Simulation summary

Task: estimate the DFT-r2SCAN result for Ge1 La1 Nb1 in P4/nmm.
Answer: volume-normalized absorption cross section of a small nanosphere in water (400–700 nm) 12 μm²/μm³ and volume-normalized absorption cross section of a small nanosphere in water (700–1350 nm) 4.6 μm²/μm³

Task: estimate the r²SCAN+rVV10 result for Ag1 Br4 K2 Rb1 in Cmcm.
Answer: hole eff. mass (c direction) 1.6 m₀, effective mass of holes in the a direction 3.2 m₀ and b-axis hole effective mass 17 m₀

Q: What does DFT-r2SCAN give for Mg15Zn in P-6m2?
A: The real part of the dielectric function at 633 nm is -34 and the absorptive part ε2 of the complex permittivity for 633 nm light is 9.6.

Q: What does r²SCAN+rVV10 give for Mn2 Te3 in C2/m?
A: The electronic density of states at the Fermi level N(EF) is 0.31 per eV per atom.

Q: What does DFT-r2SCAN give for Ag4 Au8 Ca1 in I4/mmm?
A: The real part of the dielectric function at 633 nm is -15 and the absorptive part ε2 of the complex permittivity for 633 nm light is 8.2.

Task: estimate the r²SCAN+rVV10 result for Hf1 S1 Se2 in P2₁/m.
Answer: magnitude of CQ(S) 3.00 MHz and highest S NQR frequency 1.71 MHz

Q: What does r²SCAN+rVV10 give for Ba1 La1 Pd1 S3 in Cmcm?
A: The mean net atomic charge of Ba from Bader analysis is 1.47 e, the mean net atomic charge of La from Bader analysis is 1.85 e, the mean net atomic charge of Pd from Bader analysis is 0.03 e and the mean net atomic charge of S from Bader analysis is -1.12 e.

Q: What does r²SCAN+rVV10 give for Be2 Br8 Cs1 Sb1 in R3̄?
A: The mh* (ab plane) is 3.5 m₀ and the hole eff. mass (c direction) is 2.4 m₀.